Simulation summary

orthorhombic CuVPCl (No. 42) was studied in DFT-LDA (remark: not the ground state; doubtful: it includes the strain energy of another functional's geometry), where its formation energy equals -0.25 eV/atom. rhombohedral Ge$_2$SSe (No. 166) was studied in r2SCAN+rVV10, where its formation energy equals -0.19 eV/atom. Within PBE+U, rhombohedral Fe$_3$AsO$_4$F$_3$ (No. 146) is found to have a formation energy of -1.95 eV/atom. Within r2SCAN+rVV10, rhombohedral ScZnInO$_4$ (No. 160) is found to have a formation energy of -2.47 eV/atom. hexagonal VNb$_2$N$_3$ (No. 189) was studied in DFT (PBE), where its formation energy equals -1.09 eV/atom. rhombohedral CdMg$_4$S$_5$ (No. 160) was studied in MACE-MPA-0 (machine-learned potential), where its formation energy equals -1.26 eV/atom. Within r2SCAN+D3(BJ), trigonal TiTaNb$_2$N$_4$ (No. 156) is found to have a formation energy of -1.51 eV/atom. Within DFT (PBE), rhombohedral CdHgSTe (No. 160) is found to have a formation energy of -0.28 eV/atom. Ga2TeSe (P-6m2) (P-6m2 order with 35% unlike pairs) was studied in PBEsol+D3 (remark: doubtful: it includes the strain energy of another functional's geometry), where its formation energy equals -0.42 eV/atom. hexagonal PdRuSi (No. 189) was studied in DFT (PBE), where its formation energy equals -0.39 eV/atom. monoclinic SnGeTe$_2$ (No. 6) was studied in r2SCAN meta-GGA (remark: doubtful: it includes the strain energy of another functional's geometry), where its formation energy equals -0.12 eV/atom. ZrSe2 (Pca21) was studied in DFT (PBE) (remark: doubtful: it includes the strain energy of another functional's geometry), where its formation energy equals -1.22 eV/atom.